Task: estimate the LDA+SOC result for SnGe3Si2N8 (space group R-3m) (remark: doubtful: it includes the strain energy of another functional's geometry).
Answer: ΔE_f -0.50 eV per atom

Task: estimate the PBEsol+D3(BJ) result for Ag2SnSSe2 (space group Cmc21) (remark: doubtful: it includes the strain energy of another functional's geometry).
Answer: ΔE_f -0.14 eV per atom